## BiAg<sub>2</sub>K (Cmmm)
r2SCAN meta-GGA results
density: 5.63 g/cm³
energy above competing phases: 176 meV/atom
cohesive energy: 2.29 eV/atom
states at Fermi level: 0.27 per eV per atom

## magnesium iodide (Fm-3m)
r2SCAN+rVV10 results
density: 4.44 g/cm³
cohesive energy: 2.31 eV/atom
lab value: MgI2 (P-3m1): density 4.43 g/cm³ (observed density), cohesive energy 174.3 kcal/mol (298 K)